Simulation summary

Crystal & Symmetry & Case & Method & Remark & Result \\
\hline
Fe atom inserted into amorphous SiO$_{2}$ & - & charge +1, mean over cells & HSE06 on r2SCAN geometries & the same calculation in r2SCAN missed its lab check; a learned potential made the glass & barrier for 10 Å migration out of its deepest site 0.59 eV \\
nitrogen incorporated in place of oxygen in an amorphous In-Zn-O network (In-to-Zn ratio of 5 to 1) & - & at an O site originally bonded to In at 2.04 Å, In at 2.11 Å, In at 2.15 Å, Fermi level at the conduction band minimum, against ½N2 and ½O2 & HISS & a learned potential made the glass; not checked against measurements, and a related check on crystals missed; a single hole may be bound too weakly; one site in one model & formation energy of the defect in the 0 charge state 4.58 eV \\
single gas-phase pair of neutral O and Ru atoms & - & lowest electronic state found, relative to the separate atoms & scalar-relativistic MP2 & not checked against measurements & interaction potential at an internuclear distance of 1.3 Å -0.296 eV; interaction potential at an internuclear distance of 1.4 Å -3.378 eV; interaction potential at an internuclear distance of 1.5 Å -4.755 eV \\
Zn diffusion in fcc Al (bulk) & - & - & DFT-r2SCAN & this method missed its lab check & relative stability of substitutional Zn (energy above the lowest-energy Zn state there) 0.00 eV; relative energy of the substitutional Zn–vacancy pair on Al sites, referenced to the most stable Zn state there 0.69 eV \\
ZrSi2 & Cmcm & F on Zr's site & r2SCAN + defect scattering theory & not checked against measurements; may not be converged with the cell's size; a host atom left its site as it relaxed & direction-averaged residual resistivity per atomic percent in the dilute limit 53.6 μΩ cm per at.%; specific residual resistivity along the a axis (dilute limit) 41.3 μΩ cm per at.%; dilute-limit defect resistivity per at.% for current along b 87.2 μΩ cm per at.%; c-axis residual resistivity per atomic percent in the dilute limit 32.5 μΩ cm per at.% \\
InGaZnO$_{4}$ (amorphous, quench rate = 270 K/ps) & - & O atom (bonded to 1 In and 2 Ga at 1.85 to 2.11 Å), defect-free, quenched sample 8 & r2SCAN with semicore states & such values missed their lab check; a learned potential made the glass & ¹⁷O C_Q 5.31 MHz \\
SiO$_{2}$-covered Si$_{3}$N$_{4}$ & - & Si atom (bonded to 3 N at 1.76 to 2.03 Å; 3.7 Å from the defect's centre; 5.4 Å into the amorphous Si3N4 from the interface) at an N vacancy (charge -3; 5.8 Å into the amorphous Si3N4 from the interface) in a stack & PBEsol ΔSCF on HSE06 geometries & atoms' shifts narrowly missed their lab check; one small model of the interface; atoms move off their sites; the frozen core made Si's shifts 12% too large in test molecules & core-level shift (CLS) of Si 2p from its mean binding energy inside the pristine (defect-free) amorphous Si$_{3}$N$_{4}$ -2.65 eV; silicon 2p chemical shift excluding final-state screening, referred to the average photoemission line inside the amorphous Si$_{3}$N$_{4}$ film without the defect -2.51 eV; final-state contribution to the Si 2p core-level shift relative to the mean line inside defect-free amorphous Si$_{3}$N$_{4}$ -0.14 eV \\
gas-phase ion-pair formation e⁻ + GeMe3(SiH3) → GeMe2(SiH3)⁺ + CH3⁻ + e⁻ & - & - & CCSD(T)//ωB97X-D3(BJ) & not checked against measurements & 0 K thermochemical limit for the reaction 9.82 eV \\
interstitial H at the coincidence interface of tetragonal MoSi2(110) with Ru(0001) & - & one solute atom per 1.24 nm², matched at 7:19 surface cells, rotated by 4.2°, Ru strained by 1.6% and 1.3% & DFT-PBEsol & the same calculation in r2SCAN missed its lab check; an idealized interface, with no sites tried inside the Ru; the conductor would break within itself first & Rice-Wang change in cleavage work per impurity atom (negative when embrittling), impurity left on the MoSi$_{2}$ side of the cleaved interface -0.44 eV \\
wurtzite beryllium oxide & - & B$_{\mathrm{Be}}$ defect, charge +1, no free-carrier scattering, 1e20 defects/cm³, averaged over directions & r2SCAN + T-matrix and Boltzmann transport & this method missed its lab check on dopants that give free carriers & lattice thermal conductivity κ$_{L}$ at 300 K in the mass-only approximation for defect scattering 350 W m-1 K-1 \\
amorphous multicomponent oxide with In, Ga and Zn cations in a mole ratio of 4:2:3 & - & In atom (bonded to 6 O at 2.09 to 2.25 Å) (the lower in coupling of 2 such), defect-free, quenched sample 2 & HSE06 on r2SCAN geometries & such values missed their lab check, which had only other elements; a learned potential made the glass & ¹¹⁵In nuclear quadrupole coupling constant (C_Q) 90 MHz \\
stack of La-doped HfO2/SiO2 on Si(001) & - & interface 2, the first interface of SiO2 with HfO2 & DFT-r2SCAN & one small model of the interface; the same calculation in HSE06 missed its lab check & valence band offset, E$_{V}$(a-SiO$_{2}$) − E$_{V}$(a-HfO$_{2}$) -1.26 eV; CBO, CBM of a-HfO$_{2}$ minus CBM of a-SiO$_{2}$ -0.66 eV \\